Simulation summary

Al-doped Σ5 (001) twist grain boundary of fcc Rh, on Rh sites, solute coverage 2.77 atoms/nm² | r2SCAN + Landauer transport (remark: this method missed its lab check on pure metals' clean boundaries; may not be converged) | added area-specific resistance vs. the undoped boundary: 0.111 fΩ m² | ASR (area-specific resistance): 0.509 fΩ m² | mean electron reflection probability: 54.8 % | conductance per area from the Landauer formula: 1.076 ×10¹⁵ S/m²
Ti at the Σ7 (0001) twist grain boundary in hcp Ru, substituting for Ru, 0.75 solute atoms per nm² | LAK + Landauer transport (remark: the same calculation in r2SCAN missed its lab check on pure metals' clean boundaries; may not be converged) | added area-specific resistance vs. the undoped boundary: 0.018 fΩ m² | ASR (area-specific resistance): 0.651 fΩ m² | mean electron reflection probability: 52.4 % | conductance per area from the Landauer formula: 0.8053 ×10¹⁵ S/m²
C11b MoSi₂ bicrystal with Cl-for-Mo substitution at its (112)[11̄0] symmetric tilt boundary, segregant areal density 2.44 nm^-2 | LAK + Landauer transport (remark: the same calculation in r2SCAN missed its lab check on pure metals' clean boundaries; may not be converged; sensitive to the cell, as the crystal has few channels) | added area-specific resistance vs. the undoped boundary: -1.8 fΩ m² | ASR (area-specific resistance): 14.6 fΩ m² | mean electron reflection probability: 63.0 % | conductance per area from the Landauer formula: 0.04307 ×10¹⁵ S/m²
W at the Σ11 (332)[1-10] symmetric tilt grain boundary in bcc Mo, substituting for Mo, 4.3 solute atoms per nm² | LAK + Landauer transport (remark: the same calculation in r2SCAN missed its lab check on pure metals' clean boundaries; the solute hardly binds there; the solute's site lies off the boundary plane; may not be converged) | added area-specific resistance vs. the undoped boundary: 0.022 fΩ m² | ASR (area-specific resistance): 0.979 fΩ m² | mean electron reflection probability: 53.1 % | conductance per area from the Landauer formula: 0.5423 ×10¹⁵ S/m²
O-decorated Σ13 [001](510) symmetrical tilt boundary in fcc copper, interstitial segregant, 3.07 atoms/nm² of boundary | r2SCAN + Landauer transport (remark: this method missed its lab check on pure metals' clean boundaries; may not be converged) | added area-specific resistance vs. the undoped boundary: 0.405 fΩ m² | ASR (area-specific resistance): 0.517 fΩ m² | mean electron reflection probability: 36.9 % | conductance per area from the Landauer formula: 0.7131 ×10¹⁵ S/m²
Σ5 (310)[001] symmetric tilt GB in CsCl-type NiAl with W on Ni sites, segregant areal density 3.86 nm^-2 | LAK + Landauer transport (remark: the same calculation in r2SCAN missed its lab check on pure metals' clean boundaries; may not be converged) | added area-specific resistance vs. the undoped boundary: 0.311 fΩ m² | ASR (area-specific resistance): 0.906 fΩ m² | mean electron reflection probability: 47.5 % | conductance per area from the Landauer formula: 0.5241 ×10¹⁵ S/m²
S substitutionals on Si sites at the (131) TB in C54 TiSi₂, solute density 2.74 per nm², axis labels chosen so that a < b < c | r2SCAN + Landauer transport (remark: this method missed its lab check on pure metals' clean boundaries; may not be converged) | added area-specific resistance vs. the undoped boundary: 0.22 fΩ m² | ASR (area-specific resistance): 2.16 fΩ m² | mean electron reflection probability: 57.4 % | conductance per area from the Landauer formula: 0.2656 ×10¹⁵ S/m²
interstitial C at the asymmetric 104° grain boundary (2 -3 5)/(-1 0 -1) in MnP-type NiSi, site ranked 47 of 147 from the most stable by a learned potential, 0.79 solute atoms per nm² | PBEsol + Landauer transport (remark: the same calculation in r2SCAN missed its lab check on pure metals' clean boundaries; the solute changed the boundary's structure; may depend on the cell's size; may not be converged) | added area-specific resistance vs. the undoped boundary: 0.060 fΩ m² | ASR (area-specific resistance): 1.91 fΩ m² | average electron reflection coefficient, incident from the (2 3̄ 5) grain: 51.9 % | average electron reflection coefficient, incident from the (1̄ 0 1̄) grain: 55.5 % | conductance per area from the Landauer formula: 0.2810 ×10¹⁵ S/m²
Σ5 (310)[001] symmetric tilt GB in CsCl-type RuAl with Zn on Ru sites, segregant areal density 3.55 nm^-2 | r2SCAN + Landauer transport (remark: this method missed its lab check on pure metals' clean boundaries; may not be converged) | added area-specific resistance vs. the undoped boundary: -0.18 fΩ m² | ASR (area-specific resistance): 2.21 fΩ m² | mean electron reflection probability: 74.3 % | conductance per area from the Landauer formula: 0.3363 ×10¹⁵ S/m²
Ti at the Σ5 (210)[001] symmetric tilt grain boundary in fcc Ir, on Ir sites, solute coverage 1.21 atoms/nm² | LAK + Landauer transport (remark: the same calculation in r2SCAN missed its lab check on pure metals' clean boundaries; may not be converged) | added area-specific resistance vs. the undoped boundary: 0.088 fΩ m² | ASR (area-specific resistance): 0.573 fΩ m² | mean electron reflection probability: 53.6 % | conductance per area from the Landauer formula: 0.9364 ×10¹⁵ S/m²
C at the Σ3 (111)[11̄0] STGB of W (bcc), interstitial segregant, 1.44 atoms/nm² of boundary | LAK + Landauer transport (remark: the same calculation in r2SCAN missed its lab check on pure metals' clean boundaries; may not be converged) | added area-specific resistance vs. the undoped boundary: -0.11 fΩ m² | ASR (area-specific resistance): 1.56 fΩ m² | mean electron reflection probability: 53.5 % | conductance per area from the Landauer formula: 0.3425 ×10¹⁵ S/m²